[PET-OMat-S (machine-learned potential)] Mo9TiTa2 (space group No. 71): volume = 16.1 Å³/atom